First-principles data

WMoN in I41md, (110) surface, 6.0 Å film / r²SCAN / work function 4.17 eV
β-MgCl2 in P-3m1, No. 164 / rev-vdW-DF2 / hole mass (harmonic mean over directions) 1.186 m_e